Computed values

Compound  Symmetry  System  Method  Remark  Result
VSi$_{2}$ (vanadium disilicide)  P6$_{2}$22  nitrogen in an interstitial position, under 1 bar of N2, if no compound forms  RPBE on rescaled r2SCAN geometries  not checked against measurements  log10 of the equilibrium concentration of dissolved N in atoms per host atom at 100 °C -33.5; log10 of the equilibrium concentration of dissolved N in atoms per host atom at 400 °C -20.7; log10 of the equilibrium concentration of dissolved N in atoms per host atom at 800 °C -14.7
ordered Mg$_{0.75}$Cd$_{0.25}$Te  P$\bar{4}$3m  phosphorus replacing magnesium, an ordered alloy  DD-RSH-CAM  a charge may not be stable  highest stable charge state 3 e; lowest stable charge state q -3 e
a-Ga-Zn-O (cation ratio Ga:Zn = 2:1)  -  O atom (bonded to 2 Ga and 1 Zn; 3.92 Å from the defect) at interstitial H (charge -1; as a hydroxyl; nearest metals Ga at 2.5 Å, Zn at 2.5 Å, Zn at 2.5 Å, Zn at 2.6 Å and Ga at 2.7 Å)  LAK on r2SCAN geometries  such values missed their lab check; a learned potential made the glass; metals trap two of the electrons; includes a lasting rearrangement of the glass  ¹⁷O quadrupole coupling C_Q (eQV_zz/h) 5.26 MHz
bilayer of ZrSSe (S-Zr-Se from the bottom) in AbC CaB stacking  -  sites lettered from the bottom, anions in capitals  HSE06-D3(BJ) on r2SCAN+rVV10 geometries  not checked against measurements; sensitive to the layer spacing, which this method didn't relax  energy difference ΔE from the AbC AbC configuration 127.13 meV per unit cell
hydroxyl-terminated α-Al$_{2}$O$_{3}$(0001) (15.3 μ-OH/nm²)  -  band of the symmetric C-H stretch of CH3 bonded to C (mixed with the antisymmetric C-H stretch of CH2 bonded to two C; one mode per cell) at the reacting site after the step O-H* + Ru(EtCp)2 → O-Ru(EtCp)* + EtCpH, 1.4 nm² cell  PBEsol  not checked against measurements; the product may have lower forms; rough, from few k-points  per-cell infrared absorption intensity summed over x and y in the surface plane 4.1 km/mol
amorphous-phase Ga$_{2}$O$_{3}$  -  O atom (bonded to 3 Ga at 1.84 to 1.93 Å), defect-free, quenched sample 6  r2SCAN  such values missed their lab check; a learned potential made the glass  ¹⁷O quadrupole coupling C_Q (eQV_zz/h) 5.36 MHz; asymmetry parameter of the nuclear quadrupole interaction 0.39
amorphous oxide with a metal composition of In:Ga:Zn = 2:1:3  -  O atom (neighbours Ga at 1.87 Å (which has 4 O), Ga at 1.92 Å (4 O), Zn at 2.00 Å (4 O); 1.8 Å from the defect) at an O vacancy (charge +2; the missing O was bonded to 1 In, 1 Ga and 2 Zn; nearest metals Zn at 2.2 Å, Ga at 2.3 Å, Zn at 2.4 Å, In at 2.6 Å and Zn at 3.4 Å)  HSE06 ΔSCF on r2SCAN geometries  not checked against measurements; a learned potential made the glass; without the cell's charged background, about 0.2 eV higher per unit of positive charge  O 1s BE shift vs. mean O BE of the defect-free film 0.47 eV
NiCp(NO) adsorbed on Ni/Si-terminated NiSi(111) precovered with 2.6 Si per nm²  -  1.16 nm² cell  r2SCAN+rVV10//rev-vdW-DF2  the same calculation in rev-vdW-DF2 missed its lab check on clean surfaces; an adsorbed state may be short-lived  adsorbate binding energy (negative = attractive) -2.32 eV; shift in adsorption energy vs. the clean surface (positive if weaker) 0.95 eV
Mo$_{3}$Si (trimolybdenum silicide)  Pm$\bar{3}$n  sulfur in an interstitial position, under 1 bar of S2, if no compound forms  RPBE on rescaled r2SCAN geometries  not checked against measurements  log10 of the equilibrium concentration of dissolved S in atoms per host atom at 100 °C -71.7; log10 of the equilibrium concentration of dissolved S in atoms per host atom at 400 °C -41.7; log10 of the equilibrium concentration of dissolved S in atoms per host atom at 800 °C -27.7
Si dangling bond (backed by two Si and one O) with added O near the interface of HfO2/SiO2 on Si(001)  -  0.6 Å into the Si from interface 1, the upper (001) face of Si against SiO2  HSE06  one site in one model; the site was built around H, so may be tight; a lower structure may be missing; the passivant also bonds to other atoms; the defect moves or rebonds away from this site; not checked against measurements  ΔE$_{pass}$ (molecular O$_{2}$ reference, E$_{F}$ at Si midgap, negative if exothermic) -3.83 eV; passivation energy using H$_{2}$O, liberating H$_{2}$, negative when exothermic, with E$_{F}$ at gap centre of Si -1.22 eV
amorphous HfO$_{2}$/amorphous InGaZnO$_{4}$ heterostructure  -  O atom (bonded to 3 Hf at 2.06 to 2.56 Å and 1 Zn at 2.13 Å; 2.2 Å from the defect's centre; 1.6 Å into the amorphous HfO2 from the interface) at an O vacancy (charge +2; 3.3 Å into the amorphous HfO2 from the interface) in a stack  PBEsol ΔSCF on HSE06 geometries  atoms' shifts narrowly missed their lab check; one small model of the interface  oxygen 1s binding energy minus its average over the interior of the amorphous HfO$_{2}$ lacking the defect 0.46 eV; initial-state (IS) core-level shift ΔE$_{IS}$ of O 1s, with the mean binding energy inside the defect-free amorphous HfO$_{2}$ taken as zero 0.59 eV; total minus initial-state O 1s BE shift, both measured from the mean line inside the amorphous HfO$_{2}$ with the defect absent -0.13 eV
IrH(PF$_{3}$)$_{4}$* → Ir(PF$_{3}$)$_{4}$* + H* on Ir(111) precovered with 5.0 O/nm²  -  1.61 nm² cell  harmonic transition-state theory on RPBE//rev-vdW-DF2  the saddle is mainly another motion than the bond's breaking; the reactant is unbound in this method, so this means little  log10 k$_{f}$(200 °C) in s⁻¹ -11.6; log10 k$_{f}$(300 °C) in s⁻¹ -7.6; log10 k$_{f}$(400 °C) in s⁻¹ -4.8
gas-phase dissociation YCl3(NMe3)⁺ (in loosely held pieces) → YCl2(NMe3)⁺ + Cl  -  -  ωB97M-V//ωB97X-D3(BJ)  not checked against measurements  energy of dissociation at 0 K 2.13 eV
bare (100)-oriented copper surface  -  ordered monolayer of the sulfonic acid C6H6O3S (R-SO3H → RSO3* + ½ H2, R = phenyl), 3.94 molecules per nm², 2 per cell  BEEF-vdW on rev-vdW-DF2 geometries  this kind of calculation missed its lab check; such changes were mostly too negative  work function change upon coating -1.82 eV
3C-gallium(III) phosphide  -  nitrogen–hydrogen defect pair (N$_\text{P}$–H$_\text{i}$), charge +1, C3v symmetry, local vibrational mode: the 2nd highest of 4, a bend or wag of H across its bond to N, 2-fold degenerate  r2SCAN  -  H→D isotope shift of the defect's harmonic vibrational frequency -212.2 cm⁻¹; ν(H)/ν(D) (harmonic, H → D at the defect) 1.332; harmonic ¹⁴N → ¹⁵N isotope shift for the defect N atom -2.4 cm⁻¹
first-formed intermediate in the aqueous reaction of H$_{3}$PO$_{4}$ with the GaP model cluster Ga(OH)$_{2}$(H$_{2}$O)-PH$_{2}$ that cleaves the gallium–phosphorus bond  -  1 further explicit water, etchant at 1 mol/L, a path on which the metal first binds the new group; at this point: with the bond whole and a new group other than water on the metal  B3LYP-D4/C-PCM  -  Ga-P bond distance (bond to the leaving group) 2.315 Å